Simulation summary

non-crystalline InGaZnO4, O atom (bonded to 2 In and 2 Zn at 2.00 to 2.18 Å), defect-free, quenched sample 7 by HSE06 on r²SCAN geometries (remark: such values missed their lab check; a learned potential made the glass; the sign means little, as η is near 1) -> C_Q(¹⁷O) 3.66 MHz